DFT results

Ca₃TaN₃ [Cmcm], neutral interstitial Ta (Taᵢ), cell size N_atoms = 28 | DFT (r2SCAN) | largest shift of a host atom: 0.328 Å
Au2Sn [I4/mmm], (110) surface, 13.1 Å film | hybrid DFT (HSE06) (remark: doubtful: it includes the strain energy of another functional's geometry) | surface energy: 0.40 J/m2